First-principles data

| Crystal | Space group | Functional | Magnetic moment [μB per atom] |
|---|---|---|---|
| LaMnFeC$_{2}$ | I$\bar{4}$m2 | r²SCAN | 0.5 |
| Zr$_{4}$NiZn$_{3}$ | P4/mmm | r²SCAN | 0.0 |